r2SCAN meta-GGA run on ZrPdCu2 (#63) finished: n(Zr 4d) per atom summed over filled states = 3.2, zirconium 4d band centre (filled states only, Fermi level at zero) = -2.93 eV, n(Pd 4d) per atom summed over filled states = 9.3, palladium 4d band centre (filled states only, Fermi level at zero) = -3.81 eV, n(Cu 3d) per atom summed over filled states = 9.7, copper 3d band centre (filled states only, Fermi level at zero) = -3.45 eV
r2SCAN meta-GGA run on La8PdAl2 (#12) finished: n(Al 3p) per atom summed over filled states = 2.1, aluminum 3p band centre (filled states only, Fermi level at zero) = -1.37 eV
r2SCAN meta-GGA run on Li2SrP2O7 (#155) finished: n(P 3p) per atom summed over filled states = 1.1, occupied P 3p band center relative to the valence band maximum = -4.73 eV, n(O 2p) per atom summed over filled states = 5.1, occupied O 2p band center relative to the valence band maximum = -2.29 eV
r2SCAN+U run on Tl2Ba4Cu2HgO10 (#139) finished: n(Tl 6s) per atom summed over filled states = 1.0, occupied Tl 6s band center relative to the valence band maximum = -6.74 eV, n(Tl 6p) per atom summed over filled states = 0.7, occupied Tl 6p band center relative to the valence band maximum = -4.29 eV, n(Ba 5p) per atom summed over filled states = 5.9, occupied Ba 5p band center relative to the valence band maximum = -11.51 eV
r2SCAN+rVV10 run on RbPd2Se3 (#166) finished: n(Rb 4p) per atom summed over filled states = 6.0, occupied Rb 4p band center relative to the valence band maximum = -10.93 eV, n(Pd 4d) per atom summed over filled states = 8.9, occupied Pd 4d band center relative to the valence band maximum = -2.55 eV, n(Se 4p) per atom summed over filled states = 4.5, occupied Se 4p band center relative to the valence band maximum = -2.53 eV
r2SCAN meta-GGA run on ordered Zr0.5Ti0.5Nb (#99) finished: n(Zr 4d) per atom summed over filled states = 3.1, zirconium 4d band centre (filled states only, Fermi level at zero) = -1.42 eV, n(Ti 3d) per atom summed over filled states = 2.8, titanium 3d band centre (filled states only, Fermi level at zero) = -1.15 eV, n(Nb 4d) per atom summed over filled states = 4.4, niobium 4d band centre (filled states only, Fermi level at zero) = -1.65 eV
r2SCAN meta-GGA run on NiSnSb (#31) finished: n(Sb 5s) per atom summed over filled states = 1.7, antimony 5s band centre (filled states only, Fermi level at zero) = -9.35 eV, n(Sb 5p) per atom summed over filled states = 3.3, antimony 5p band centre (filled states only, Fermi level at zero) = -3.20 eV
r2SCAN+U+rVV10 run on NiMnCl4 (#10) finished: n(Ni 3d) per atom summed over filled states = 8.3, occupied Ni 3d band center relative to the valence band maximum = -3.68 eV, n(Mn 3d) per atom summed over filled states = 5.2, occupied Mn 3d band center relative to the valence band maximum = -2.78 eV, n(Cl 3p) per atom summed over filled states = 5.6, occupied Cl 3p band center relative to the valence band maximum = -2.73 eV
r2SCAN+rVV10 run on C9H10O3 (P21) finished: n(C 2p) per atom summed over filled states = 2.7, occupied C 2p band center relative to the valence band maximum = -4.93 eV, n(H 1s) per atom summed over filled states = 0.6, occupied H 1s band center relative to the valence band maximum = -5.57 eV, n(O 2p) per atom summed over filled states = 4.4, occupied O 2p band center relative to the valence band maximum = -4.76 eV
r2SCAN+rVV10 run on CaSb4O4(SO4)2(OH)2·2H2O (C2/c) finished: n(Sb 5s) per atom summed over filled states = 1.6, occupied Sb 5s band center relative to the valence band maximum = -5.74 eV, n(Sb 5p) per atom summed over filled states = 1.5, occupied Sb 5p band center relative to the valence band maximum = -3.44 eV, n(H 1s) per atom summed over filled states = 0.3, occupied H 1s band center relative to the valence band maximum = -6.82 eV
r2SCAN meta-GGA run on Fe3Rh2Ir4 (#12) finished: n(Fe 3d) per atom summed over filled states = 6.5, iron 3d band centre (filled states only, Fermi level at zero) = -3.45 eV, n(Rh 4d) per atom summed over filled states = 8.2, rhodium 4d band centre (filled states only, Fermi level at zero) = -3.26 eV, n(Ir 5d) per atom summed over filled states = 8.0, iridium 5d band centre (filled states only, Fermi level at zero) = -3.53 eV
r2SCAN+U run on SrCoPaO5 (C2/c) finished: n(O 2p) per atom summed over filled states = 4.9, occupied O 2p band center relative to the valence band maximum = -2.24 eV
r2SCAN+rVV10 run on C12H17ClFNO (#4) finished: n(C 2p) per atom summed over filled states = 2.9, occupied C 2p band center relative to the valence band maximum = -4.59 eV, n(H 1s) per atom summed over filled states = 0.7, occupied H 1s band center relative to the valence band maximum = -5.35 eV, n(O 2p) per atom summed over filled states = 4.8, occupied O 2p band center relative to the valence band maximum = -3.24 eV
r2SCAN+rVV10 run on KYBeTe3 (#63) finished: n(K 3p) per atom summed over filled states = 6.0, occupied K 3p band center relative to the valence band maximum = -14.02 eV, n(Y 4d) per atom summed over filled states = 1.8, n(Te 5s) per atom summed over filled states = 1.7, occupied Te 5s band center relative to the valence band maximum = -10.55 eV, n(Te 5p) per atom summed over filled states = 4.6
r2SCAN meta-GGA run on Sr6Pt2In (#71) finished: n(Pt 5d) per atom summed over filled states = 9.5, platinum 5d band centre (filled states only, Fermi level at zero) = -2.84 eV, n(In 5s) per atom summed over filled states = 1.7, indium 5s band centre (filled states only, Fermi level at zero) = -5.06 eV, n(In 5p) per atom summed over filled states = 3.4, indium 5p band centre (filled states only, Fermi level at zero) = -0.99 eV
r2SCAN meta-GGA run on LaNiSn3 (#65) finished: n(Sn 5s) per atom summed over filled states = 1.4, tin 5s band centre (filled states only, Fermi level at zero) = -7.64 eV, n(Sn 5p) per atom summed over filled states = 2.7, tin 5p band centre (filled states only, Fermi level at zero) = -2.93 eV
r2SCAN meta-GGA run on Ba2AgAuZn (P21/m) finished: n(Zn 3d) per atom summed over filled states = 10, zinc 3d band centre (filled states only, Fermi level at zero) = -7.47 eV
r2SCAN meta-GGA run on LaAg3Au (I4mm) finished: n(La 5d) per atom summed over filled states = 2.2, lanthanum 5d band centre (filled states only, Fermi level at zero) = -2.44 eV, n(La 4f) per atom summed over filled states = 0.2, lanthanum 4f band centre (filled states only, Fermi level at zero) = -2.45 eV, n(Ag 4d) per atom summed over filled states = 9.8, silver 4d band centre (filled states only, Fermi level at zero) = -4.76 eV
r2SCAN meta-GGA run on Na2UHfN4 (#10) finished: n(N 2p) per atom summed over filled states = 4.0, occupied N 2p band center relative to the valence band maximum = -2.28 eV
r2SCAN meta-GGA run on Y3Ga7Al2 (#65) finished: n(Al 3p) per atom summed over filled states = 2.1, aluminum 3p band centre (filled states only, Fermi level at zero) = -4.11 eV
r2SCAN meta-GGA run on TiNiP (#11) finished: n(Ti 3d) per atom summed over filled states = 3.1, titanium 3d band centre (filled states only, Fermi level at zero) = -2.60 eV, n(Ni 3d) per atom summed over filled states = 8.8, nickel 3d band centre (filled states only, Fermi level at zero) = -2.84 eV, n(P 3p) per atom summed over filled states = 3.9, phosphorus 3p band centre (filled states only, Fermi level at zero) = -5.37 eV
r2SCAN meta-GGA run on Fe4Zn (Fmmm) finished: n(Fe 3d) per atom summed over filled states = 6.8, iron 3d band centre (filled states only, Fermi level at zero) = -2.44 eV, n(Zn 3d) per atom summed over filled states = 10, zinc 3d band centre (filled states only, Fermi level at zero) = -7.79 eV
r2SCAN meta-GGA run on Pt7Ag3 (#38) finished: n(Pt 5d) per atom summed over filled states = 9.0, platinum 5d band centre (filled states only, Fermi level at zero) = -2.92 eV, n(Ag 4d) per atom summed over filled states = 9.8, silver 4d band centre (filled states only, Fermi level at zero) = -4.41 eV
r2SCAN meta-GGA run on CsTi3O(PO4)(P2O7)2 (#8) finished: n(O 2p) per atom summed over filled states = 5.0, occupied O 2p band center relative to the valence band maximum = -2.83 eV
r2SCAN+U run on Bi2Cu(SeO3)4 (P21/c) finished: n(Se 4p) per atom summed over filled states = 2.1, occupied Se 4p band center relative to the valence band maximum = -4.88 eV, n(O 2p) per atom summed over filled states = 4.9, occupied O 2p band center relative to the valence band maximum = -2.85 eV
r2SCAN meta-GGA run on LaCoZn (#12) finished: n(La 5d) per atom summed over filled states = 2.6, lanthanum 5d band centre (filled states only, Fermi level at zero) = -1.96 eV, n(La 4f) per atom summed over filled states = 0.2, lanthanum 4f band centre (filled states only, Fermi level at zero) = -1.38 eV, n(Co 3d) per atom summed over filled states = 7.9, cobalt 3d band centre (filled states only, Fermi level at zero) = -2.03 eV
r2SCAN meta-GGA run on Sc2NiSn2 (#12) finished: n(Sc 3d) per atom summed over filled states = 1.9, scandium 3d band centre (filled states only, Fermi level at zero) = -1.83 eV, n(Ni 3d) per atom summed over filled states = 8.9, nickel 3d band centre (filled states only, Fermi level at zero) = -2.06 eV, n(Sn 5s) per atom summed over filled states = 1.4, tin 5s band centre (filled states only, Fermi level at zero) = -8.00 eV
r2SCAN meta-GGA run on Zr7Sn (#225) finished: n(Zr 4d) per atom summed over filled states = 3.1, zirconium 4d band centre (filled states only, Fermi level at zero) = -1.38 eV, n(Sn 5s) per atom summed over filled states = 1.3, tin 5s band centre (filled states only, Fermi level at zero) = -7.94 eV, n(Sn 5p) per atom summed over filled states = 3.1, tin 5p band centre (filled states only, Fermi level at zero) = -2.70 eV
r2SCAN meta-GGA run on Cs2Pd4U6S17 (#128) finished: n(Cs 5p) per atom summed over filled states = 6.0, occupied Cs 5p band center relative to the valence band maximum = -8.32 eV, n(Pd 4d) per atom summed over filled states = 8.8, occupied Pd 4d band center relative to the valence band maximum = -3.31 eV, n(U 6d) per atom summed over filled states = 2.4, n(U 5f) per atom summed over filled states = 2.8
r2SCAN meta-GGA run on Nb2CuAs (P21/m) finished: n(Nb 4d) per atom summed over filled states = 4.4, niobium 4d band centre (filled states only, Fermi level at zero) = -2.52 eV, n(Cu 3d) per atom summed over filled states = 9.6, copper 3d band centre (filled states only, Fermi level at zero) = -4.01 eV, n(As 4s) per atom summed over filled states = 1.5, arsenic 4s band centre (filled states only, Fermi level at zero) = -12.88 eV
r2SCAN meta-GGA run on ordered CoGa0.2Al0.8 (#123) finished: n(Al 3p) per atom summed over filled states = 2.3, aluminum 3p band centre (filled states only, Fermi level at zero) = -4.51 eV
r2SCAN meta-GGA run on La6In5Sn (#65) finished: n(La 5d) per atom summed over filled states = 2.2, lanthanum 5d band centre (filled states only, Fermi level at zero) = -1.91 eV, n(La 4f) per atom summed over filled states = 0.1, lanthanum 4f band centre (filled states only, Fermi level at zero) = -1.15 eV, n(In 5s) per atom summed over filled states = 1.2, indium 5s band centre (filled states only, Fermi level at zero) = -5.50 eV